Calculated properties

AlB2 in P6/mmm, averaged over orientations, single crystal with fully diffuse surfaces | PBEsol + a Boltzmann size-effect model (remark: not checked against measurements; its bulk resistivity comes from a calculation that missed its lab check) | thin-film resistivity at 295 K (5 nm thick) 11.8 μΩ cm | thin-film resistivity at 295 K (10 nm thick) 8.04 μΩ cm | thin-film resistivity at 295 K (20 nm thick) 5.87 μΩ cm | thin-film resistivity at 295 K (50 nm thick) 4.44 μΩ cm
β-MoB in Cmcm, (101) top surface, current along [10-1], single crystal with fully diffuse surfaces | r²SCAN + a Boltzmann size-effect model (remark: not checked against measurements; its bulk resistivity comes from a calculation that missed its lab check) | thin-film resistivity at 295 K (5 nm thick) 19.3 μΩ cm | thin-film resistivity at 295 K (10 nm thick) 16.2 μΩ cm | thin-film resistivity at 295 K (20 nm thick) 14.7 μΩ cm
InLi2Pt in F-43m, (111) surface orientation, in-plane transport direction orthogonal to [10-1], no grain boundaries, purely diffuse surface scattering | r²SCAN + a Boltzmann size-effect model (remark: not checked against measurements; its bulk resistivity comes from a calculation that missed its lab check) | thin-film resistivity at 295 K (5 nm thick) 17.4 μΩ cm | thin-film resistivity at 295 K (10 nm thick) 13.2 μΩ cm | thin-film resistivity at 295 K (20 nm thick) 10.9 μΩ cm
ZrSi2 in Cmcm, (101) top surface, current along [10-1], single crystal with fully diffuse surfaces | r²SCAN + a Boltzmann size-effect model (remark: not checked against measurements; its bulk resistivity comes from a calculation that missed its lab check) | thin-film resistivity at 295 K (5 nm thick) 29.8 μΩ cm | thin-film resistivity at 295 K (10 nm thick) 21.8 μΩ cm | thin-film resistivity at 295 K (20 nm thick) 17.5 μΩ cm